XeF2 (space group I4/mmm) by LDA -> atomic volume 18.5 A^3/atom
Cs3O4F (space group I4/mmm), at 8 GPa by PET-OMAD-S (machine-learned potential) -> atomic volume 18.9 A^3/atom
Mn6 S3 Se1 Te2 (space group Cm) by PET-OMat-S (machine-learned potential) -> atomic volume 25.8 A^3/atom
LaMgAl4 (space group F-43m) by HSE -> atomic volume 20.9 A^3/atom
Co1 Ge1 Ir1 Mo1 (space group F-43m) by PET-OMat-S (machine-learned potential) -> atomic volume 13.6 A^3/atom
Cu2 Se4 Sr1 (space group I41/a) by optPBE-vdW -> atomic volume 25.3 A^3/atom
ordered Ta2.5Nb2.5Mn (space group Pmm2), Pmm2-type order, 52% pairs of dissimilar atoms by MACE-MPA-0 (machine-learned potential) -> atomic volume 17.0 A^3/atom
Cd1 O6 Sc2 Sn1 (space group R3), uniaxial [0001] strain of -1% by r²SCAN -> atomic volume 12.4 A^3/atom
CdSiP2 chalcopyrite, (001) in-plane biaxial strain of +1.5% by HSE -> atomic volume 21.5 A^3/atom
SrAg2Ga3 (space group P6/mmm) by PBEsol+D3(BJ) -> atomic volume 18.9 A^3/atom
Ag2 Se1 Si1 Sr1 Te3 (space group P1) by HSE -> atomic volume 30.1 A^3/atom
Ag2 Se2 Sn1 Te1 (space group Cmc21), at 1 gigapascals by r²SCAN -> atomic volume 29.1 A^3/atom